{"formula": "Cd3Mg3S4Te2", "sg": "Pm", "case": "neutral tellurium vacancy (site 1 of 2), 48-atom cell, from the pure elements", "xc": "DFT (PBEsol)", "E_form [eV]": 2.0}
{"formula": "CaPd4Ga2Al", "sg": "R-3m", "case": "(10-10) surface, 5.0 Å film", "xc": "r2SCAN meta-GGA", "vacuum work function [eV]": 3.9}